## SrPtGa in P-6m2, (11-20) facet, 8.6 Å slab
MGGAC results
remark: doubtful
work function Φ: 3.36 eV

## Y3Ru2Au in P4/mmm, (110) facet, 9.6 Å slab
DFT (PBEsol) results
work function Φ: 3.57 eV